compound	space group	theory	remark	result
Sc3AlO6	R3	MACE-MPA-0 (machine-learned potential)	-	lowest Γ-point phonon frequency excluding acoustic modes (imaginary reported as negative) 202.7 cm⁻¹
NiPtFe2	Cmmm, #65	EAM (force field)	-	lowest Γ-point phonon frequency excluding acoustic modes (imaginary reported as negative) 89.62 cm⁻¹
CdZnS2	P3m1	PBE	-	lowest Γ-point phonon frequency excluding acoustic modes (imaginary reported as negative) 54.19 cm⁻¹
Al2CoCu	P4/mmm, #123	LDA	-	lowest Γ-point phonon frequency excluding acoustic modes (imaginary reported as negative) 158.7 cm⁻¹
Zn2SeTe	R-3m	PET-MAD-S 1.6 (machine-learned potential)	-	lowest Γ-point phonon frequency excluding acoustic modes (imaginary reported as negative) -52.89 cm⁻¹
InLiSe2	P-4m2, #115	optB88-vdW	-	lowest Γ-point phonon frequency excluding acoustic modes (imaginary reported as negative) 66.01 cm⁻¹
SrSiN2	P4/nmm	optB88-vdW	-	lowest Γ-point phonon frequency excluding acoustic modes (imaginary reported as negative) 77.63 cm⁻¹
ZrNa2CaS4	Pc, #7	SevenNet-l3i5 (machine-learned potential)	-	lowest Γ-point phonon frequency excluding acoustic modes (imaginary reported as negative) 76.85 cm⁻¹
Sn6In2AgAu	C2, #5	PET-OMat-S (machine-learned potential)	-	lowest Γ-point phonon frequency excluding acoustic modes (imaginary reported as negative) 18.40 cm⁻¹
Ag3Pd3Mn2	I4mm, #107	SevenNet-l3i5 (machine-learned potential)	-	lowest Γ-point phonon frequency excluding acoustic modes (imaginary reported as negative) 70.23 cm⁻¹
TaZr	Cmmm, #65	PBE	-	lowest Γ-point phonon frequency excluding acoustic modes (imaginary reported as negative) 12.68 cm⁻¹
HfTaCSn	P3m1, #156	SevenNet-l3i5 (machine-learned potential)	-	lowest Γ-point phonon frequency excluding acoustic modes (imaginary reported as negative) -52.31 cm⁻¹
Au2RbTlO4	Amm2, #38	MACE-MPA-0+D3(BJ) (machine-learned potential)	doubtful: it relaxed to a cell whose proportions differ from the given one's by over 8%	lowest Γ-point phonon frequency excluding acoustic modes (imaginary reported as negative) 39.67 cm⁻¹
AlLa2ScO6	R3, #146	SevenNet-l3i5 (machine-learned potential)	-	lowest Γ-point phonon frequency excluding acoustic modes (imaginary reported as negative) 109.4 cm⁻¹
K2BrI	P4/mmm, #123	PBE	-	lowest Γ-point phonon frequency excluding acoustic modes (imaginary reported as negative) 26.53 cm⁻¹; mean electronic dielectric constant ε∞ 3.026
Zn4SeS3	P-43m, #215	r2SCAN+D4	-	lowest Γ-point phonon frequency excluding acoustic modes (imaginary reported as negative) 83.56 cm⁻¹; mean electronic dielectric constant ε∞ 5.666; long-wavelength index of refraction (isotropic average) 2.380; birefringence (ne − no) 0.000